DFT results

When Li2ZnThTe4 (space group P2/m) is calculated with r2SCAN, the calculated Eg (direct) is 1.122 eV.